triclinic NaSO4 (No. 2) by GGA-PBEsol -> formation energy -1.50 eV atom⁻¹
orthorhombic Hf3V2In3 (No. 71) by r²SCAN -> formation energy -0.05 eV atom⁻¹
tetragonal Hf2OsIn (No. 123) by HSE -> formation energy -0.44 eV atom⁻¹
rhombohedral SrAl2PbO6 (No. 155) by r²SCAN -> formation energy -2.57 eV atom⁻¹
tetragonal Mg2Pt9Ni (No. 123) by r²SCAN+rVV10 -> formation energy -0.43 eV atom⁻¹
monoclinic HfSi3O8 (No. 12) by GGA-PBEsol -> formation energy -2.88 eV atom⁻¹
monoclinic CAsF5N2OTe2 (No. 14) by N12 (remark: doubtful: it includes the strain energy of another functional's geometry) -> formation energy -1.03 eV atom⁻¹
TaPd4Au3 (I4/mmm) by r²SCAN -> formation energy -0.28 eV atom⁻¹
monoclinic PbScAuSe3 (No. 11) by PET-OMAD-S (machine-learned potential) (remark: doubtful: it relaxed to a cell whose proportions differ from the given one's by over 8%) -> formation energy -0.86 eV atom⁻¹
tetragonal BaHfP2 (No. 129) by PET-OMat-S (machine-learned potential) -> formation energy -1.11 eV atom⁻¹
Ga4C3 (R-3m) by SevenNet-0 (machine-learned potential) -> formation energy 0.43 eV atom⁻¹
hexagonal Hf3Zr3FeSb2 (No. 189) by HSE (remark: doubtful: it includes the strain energy of another functional's geometry) -> formation energy -0.45 eV atom⁻¹